formula & system & functional & remark & result \\
\hline
NH₂/OH/NH-terminated a-Si₂N₂O (1.7, 3.4 and 3.4 groups/nm², respectively) & etch step (*NH)2(*O)Si(OH) + HF(g) + NH3(g) → (*NH)2SiF(OH) + *OH + NH3(g) (HF breaking the Si-O back bond, with NH3 as the proton's relay), fourfold-coordinated Si, initially 1.62/1.66 Å from its O neighbors and 1.70/1.73 Å from its N neighbors, 1.66 Å bond dissociates, 1.18 nm² simulation cell & r²SCAN+rVV10 & a proton is already shared or passed in the adsorbed state; one patch of a glass that a learned potential made; one site of one small amorphous model; the surface is metastable, as it has a lower form & zero-point correction to the activation barrier (from the adsorbed state) 0.05 eV; zero-point correction to the co-adsorption energy of both molecules before reaction 0.22 eV \\
clean amorphous HfO₂ surface & etch step NF3(g) → 2 F (each on 1 Hf) + NF (on 1 O), with the surface's Hf-O parted (NF3 breaking its N-F bond), lateral cell area of 1.19 nm² & r²SCAN+rVV10 & one patch of a glass that a learned potential made & zero-point correction to the activation barrier (from the adsorbed state) -0.04 eV; zero-point correction to the transition-state energy (relative to the separated reactants) 0.00 eV; zero-point correction to the adsorption energy before reaction 0.04 eV; zero-point correction to the reaction energy (from the separated reactants to the product) 0.01 eV \\
H-covered 4H-SiC(0001̄) with one adatom bound to each topmost C & etch step (*Si)3CH + HCl(g) → (*Si)3CCl + H2(g) (HCl replacing H), periodic slab with a lateral area of 0.98 nm² & r²SCAN+rVV10 & on the hexagonally stacked one of this polytype's two terraces & zero-point correction to the activation barrier (from the adsorbed state) -0.15 eV; zero-point correction to the transition-state energy (relative to the separated reactants) -0.13 eV; zero-point correction to the adsorption energy before reaction 0.02 eV; zero-point correction to the reaction energy (from the separated reactants to the separated products) -0.16 eV \\
α-cristobalite SiO₂(101) with a single-silanol density of 4.9 × 10^14 cm⁻² & etch step (*O)SiF3 + HF(g) + H2O(g) → *OH + H2O(g) + SiF4(g) (HF breaking the last Si-O back bond, with H2O as the proton's relay; once the site has reacted with 2 HF), lateral cell area of 1.63 nm² & r²SCAN+rVV10 & - & zero-point correction to the activation barrier (from an intermediate) -0.08 eV; zero-point correction to the transition-state energy (relative to the separated reactants) 0.15 eV; zero-point correction to the co-adsorption energy of both molecules before reaction 0.18 eV; zero-point correction to the reaction energy (from the separated reactants to the separated products) 0.07 eV \\
clean InSb(110) & reaction Zn(CH3)2(g) → ZnCH3* + CH3* (dissociative adsorption; ZnCH3 goes to the Sb atom and CH3 to the In atom) at two bonded surface atoms (bare In and bare Sb), 1.80 nm² cell & r²SCAN+rVV10 & - & zero-point correction to the activation barrier (from the adsorbed state) 0.00 eV; zero-point correction to the transition-state energy (relative to the separated reactants) 0.02 eV; zero-point correction to the adsorption energy before reaction 0.02 eV; zero-point correction to the reaction energy (from the separated reactants to the product) 0.03 eV \\
clean Si(111) 2×2 surface with Si adatoms & reaction PH2C(CH3)3(g) → PHC(CH3)3* + H* (dissociative adsorption; PHC(CH3)3 goes to the Si rest atom and H to the Si adatom) at an adatom and the nearest rest atom (bare Si and bare Si), 1.54 nm² slab cell & r²SCAN+rVV10 & the path was followed in a higher electronic state; the surface has already gained unpaired spins & zero-point correction to the activation barrier (from the adsorbed state) -0.11 eV; zero-point correction to the adsorption energy before reaction 0.04 eV \\
β-phase Si₃N₄ (0001) surface functionalized with NH₂ at 6.0 groups/nm² and NH at 6.0 groups/nm² & etch step (*N)2(*NH)Sn(NH2) + HCl(g) → (*N)2(*NH)SnCl + NH3(g) (HCl replacing NH2; Sn in place of the reacting Si atom), periodic slab with a lateral area of 1.50 nm² & r²SCAN+rVV10 & the saddle covers only a later part of the step & zero-point correction to the activation barrier (from the start of the path) -0.05 eV; zero-point correction to the transition-state energy (relative to the separated reactants) 0.17 eV \\
In₀.₅Ga₀.₅As(110) (clean surface) & etch step CH2F2(g) → CH2F (on 1 As) + F (on 1 Ga) (CH2F2 breaking its C-F bond), periodic slab with a lateral area of 1.46 nm² & r²SCAN+rVV10 & the alloy is an ordered stand-in & zero-point correction to the activation barrier (from the adsorbed state) -0.05 eV; zero-point correction to the transition-state energy (relative to the separated reactants) -0.03 eV; zero-point correction to the adsorption energy before reaction 0.02 eV; zero-point correction to the reaction energy (from the separated reactants to the product) -0.02 eV \\
bare Ge(100) with asymmetric dimers in a p(2×2) arrangement & reaction TiCl3* → TiCl2* + Cl* (further dissociation; following TiCl4 → TiCl3* + Cl*; the grafted Ti is bonded to two Ge of the surface), 1.28 nm² slab cell & r²SCAN+rVV10 & - & zero-point correction to the activation barrier -0.01 eV \\
Nb(110) clean surface & reaction WF6 → WF5* + F* (dissociative adsorption), 1.23 nm² slab cell & r²SCAN+rVV10 & a structure isn't fully relaxed; other bonds change too & zero-point correction to the activation barrier (from the start of the path) -0.02 eV; zero-point correction to the transition-state energy (relative to the separated reactants) -0.03 eV \\
Cl-terminated Si₀.₅Ge₀.₅(100)-(2×1) surface with one Cl per dimer atom & etch step (*Ge)(*Si)SiCl2 + HCl(g) → (*Si)SiCl3 + *GeH (HCl breaking the Si-Ge back bond; once the site has reacted with 1 HCl), lateral cell area of 1.22 nm² & r²SCAN+rVV10 & includes the strain of a crowded layer; one random arrangement of the alloy; other bonds change too & zero-point correction to the activation barrier (from the adsorbed state) -0.08 eV; zero-point correction to the transition-state energy (relative to the separated reactants) -0.05 eV \\
otherwise clean InAs(001)-β2(2×4) & reaction H* + H* → H2(g) (recombinative desorption) at a threefold atom at the trench's edge and the dimer atom that it bears (In-H and As-H), 2.96 nm² cell & r²SCAN+rVV10 & - & zero-point correction to the activation barrier -0.09 eV; zero-point correction to the reaction energy (to the separated products) -0.10 eV \\
HfF₄ in the amorphous phase & ligand transfer F* + Ga(CH3)3 → CH3* + GaF(CH3)2, which hands CH3 to a top Hf atom (originally bonded to 6 F), lateral cell area of 1.39 nm² & r²SCAN+rVV10 & one site of one small amorphous model & zero-point correction to the activation barrier (from the adsorbed state) -0.02 eV; zero-point correction to the transition-state energy (relative to the separated reactants) 0.08 eV; zero-point correction to the adsorption energy before reaction 0.09 eV; zero-point correction to the reaction energy (from the separated reactants to the separated products) -0.02 eV \\
Cu(110) clean surface & reaction AlMe3 → AlMe2* + Me* (dissociative adsorption), 1.08 nm² slab cell & r²SCAN+rVV10 & - & zero-point correction to the activation barrier (from the adsorbed state) -0.01 eV; zero-point correction to the transition-state energy (relative to the separated reactants) 0.01 eV; zero-point correction to the adsorption energy before reaction 0.02 eV; zero-point correction to the reaction energy (from the separated reactants to the product) 0.00 eV \\
clean AlN(101̄0) surface & reaction B(C2H5)3(g) → B(C2H5)2* + C2H5* (dissociative adsorption; B(C2H5)2 goes to the N atom and C2H5 to the Al atom) at two top atoms that face each other across a trough (bare Al and bare N), periodic cell with a 1.23 nm² cross section & r²SCAN+rVV10 & - & zero-point correction to the activation barrier (from the adsorbed state) -0.04 eV; zero-point correction to the transition-state energy (relative to the separated reactants) -0.07 eV; zero-point correction to the adsorption energy before reaction -0.03 eV; zero-point correction to the reaction energy (from the separated reactants to the product) -0.05 eV \\
Ta(110) clean surface & reaction W(CO)5* → W(CO)4* + CO* (further dissociation; following W(CO)6 → W(CO)5* + CO*; the grafted W is bonded to four Ta of the surface), 1.23 nm² slab cell & r²SCAN+rVV10 & the starting surface has a lower form & zero-point correction to the activation barrier -0.04 eV; zero-point correction to the reaction energy -0.01 eV \\